Computed values

With rVV10, we obtain for At2Br5Cl [Cm] a ΔH$_f$ of -0.49 eV per atom.
Calculations on a two-dimensional (2D) nanosheet of Ga$_4$S$_3$Te$_3$ [Cm] (1-layer) with r2SCAN+D3(BJ) yield a ΔH$_f$ of -0.42 eV per atom.
Calculations on BaAg$_2$Ge$_2$ [I4/mmm] with OFR2 (remark: doubtful: it includes the strain energy of another functional's geometry) yield a ΔH$_f$ of -0.37 eV per atom.
Calculations on Sr3LaRuZnO8 [Amm2] with DFT (PBEsol) yield a ΔH$_f$ of -2.40 eV per atom.
Calculations on Mg$_4$SiGeSe$_8$ [F$\bar{4}$3m] with r2SCAN meta-GGA yield a ΔH$_f$ of -0.91 eV per atom.
With DFT (PBEsol), we obtain for chalcopyrite lithium gallium ditelluride [I$\bar{4}$2d] a ΔH$_f$ of -0.58 eV per atom.
Calculations on Pb2Sn2S3Te [P-1] with PET-OMAD-S (machine-learned potential) yield a ΔH$_f$ of -0.44 eV per atom.
With r2SCAN meta-GGA, we obtain for Mg$_5$Y [R32] (remark: doubtful: it includes the strain energy of another functional's geometry) a ΔH$_f$ of 0.02 eV per atom.
With optB88-vdW, we obtain for BaNiSi [P4/nmm] (remark: doubtful: it includes the strain energy of another functional's geometry) a ΔH$_f$ of -0.49 eV per atom.
Calculations on Y$_4$Zr$_3$O$_{12}$ [P$\bar{1}$] with r2SCAN-L (remark: doubtful: it includes the strain energy of another functional's geometry) yield a ΔH$_f$ of -3.76 eV per atom.
With HSE06 hybrid DFT, we obtain for CaLaCuGa [F$\bar{4}$3m] (remark: doubtful: it includes the strain energy of another functional's geometry) a ΔH$_f$ of -0.36 eV per atom.
Calculations on HfTiN2 [C2/m] with DFT (PBEsol) yield a ΔH$_f$ of -1.93 eV per atom.